First-principles data

| crystal | space group | functional | result |
|---|---|---|---|
| Cu4Ni2Ca | I4/mmm, no. 139 | r2SCAN meta-GGA | theoretical band gap 0.00 eV |
| Am2CuKS4 | Cmcm, no. 63 | r2SCAN meta-GGA | ρλ figure of merit along the worst transport axis 92.7 ×10⁻¹⁶ Ω m²; current spin polarisation P 100 % |
| TaLiO2F2 | P2_1/c, no. 14 | r2SCAN meta-GGA | Li-site Vzz 0.053 ×10²¹ V/m²; lithium electric field gradient (EFG) asymmetry parameter 0.47; Li quadrupolar coupling constant CQ (absolute value) 0.051 MHz; Li NQR frequency ν_NQR (highest line) 0.026 MHz; Ta-site Vzz -16.8 ×10²¹ V/m²; tantalum electric field gradient (EFG) asymmetry parameter 0.22 |
| CuNbTi | P4/nmm, no. 129 | r2SCAN meta-GGA | bare Drude plasma energy 5.18 eV; minimum principal-axis bare plasma energy ħω_p,min 3.66 eV; position of the lowest plasmon resonance 12.20 eV; negative of the ratio of the real to the imaginary part of the permittivity at 633 nm 0.20; opaque-surface solar absorptance α_sol 37 %; T_vis of a 10 nm film 19 % |